DFT results

| Formula | Space group | Case | Method | Remark | Relative resistivity change in a transverse magnetic field (orbital effect, averaged over three axes, B times mean free path of 100 T nm) [%] | Relative resistivity change in a transverse magnetic field (orbital effect, averaged over three axes, B times mean free path of 1000 T nm) [%] | Orbital Δρ/ρ (B ∥ I, three-axis average, Bℓ = 100 T nm) [%] | Orbital Δρ/ρ (B ∥ I, three-axis average, Bℓ = 1000 T nm) [%] |
|---|---|---|---|---|---|---|---|---|
| CrB-type ZrSi | - | relaxed using the r2SCAN functional, c the shortest axis and b the longest | PBEsol + Boltzmann transport with a constant mean free path | not checked against measurements | 2.1 | 58 | 1.5 | 26 |
| BaZn2 | C2/c | r2SCAN structure, axes c < b < a | r²SCAN + Boltzmann transport with a constant mean free path | not checked against measurements; in the main functional it relaxed into a higher symmetry | 3.9 | 84 | 1.9 | 26 |